Simulation summary

formula & symmetry & system & theory & result \\
\hline
cubic AlCr$_{6}$P & Pm$\bar{3}$ & - & SevenNet-l3i5 (machine-learned potential) & lowest zone-center optical phonon frequency (negative if imaginary) 177.9 cm^-1 \\
orthorhombic H$_{4}$Hg$_{2}$N$_{2}$BrCl & Pmm2 & (001) biaxial strain, ε = -1.2% & PBEsol & conduction-band effective mass 0.56 mₑ \\
In4AlP3As2 & I-4m2 & on the lattice of In4AlP3Sb2 & r2SCANh & calculated minimum direct band gap 0.884 eV \\
monoclinic C$_{3}$HClO$_{3}$ & P2$_{1}$/c & - & rVV10 & enthalpy of formation -0.64 eV per atom \\
cubic ordered Ta$_{0.5}$Nb$_{0.5}$W & Fm$\bar{3}$m & - & r²SCAN & density of states within about 0.2 eV of the Fermi energy 0.704 states/eV per atom; average band velocity magnitude at E$_{F}$ 6.936 10⁵ m/s \\
hexagonal ordered Cs$_{2.5}$K$_{0.5}$As & P$\bar{6}$m2 & - & r²SCAN & atomic volume 46.9 Å^3/atom \\
rhombohedral BiLiSi$_{2}$O$_{6}$ & R3 & - & RPA@r2SCAN & enthalpy of formation -2.27 eV per atom \\
Ti2Pt2Se7Te & P3m1 & on the lattice of Zr2Pt2Se7Te & rev-vdW-DF2 & calculated band gap 0.00 eV \\
tetragonal LiAu$_{8}$ & I4/mmm & - & HSE06 & density of states within about 0.2 eV of the Fermi energy 0.239 states/eV per atom \\
orthorhombic zinc silicon nitride & - & - & MACE-MPA-0 (machine-learned potential) & atomic volume 10.6 Å^3/atom \\
rhombohedral ZnPdO$_{2}$ & R$\bar{3}$m & [1$\bar{1}$00]–[0001] shear strain: +1.8% & PBEsol+DMFT & largest local d moment surviving at long times in the paramagnet 0.070 Bohr magnetons; max. instantaneous d moment 0.945 Bohr magnetons; mass enhancement factor 1.074 \\
rhombohedral CrCaH$_{6}$ & R$\bar{3}$ & - & r2SCAN+rVV10 & density of states within about 0.2 eV of the Fermi energy 0.127 states/eV per atom; spin polarization around the Fermi energy 7.64 %; largest on-site spin moment 2.229 Bohr magnetons \\